crystal	system	functional	remark	reaction energy (each species adsorbed separately) [eV]
the reaction CH3C(C)C(C)CHCHCC* + O* → CH2C(C)C(C)CHCHCC* + OH* on Ru(0001)	-	rev-vdW-DF2	not checked against measurements	0.61
loss of one H atom from adsorbed HCOOH to the Mo(110) surface, leaving HCOO* and H*, at an oxygen precoverage of 6.2 atoms per nm²	1.12 nm² cell	optB88-vdW//rev-vdW-DF2	not checked against measurements; the layer rearranges into a higher form than its reference, and a lower one may exist	-1.15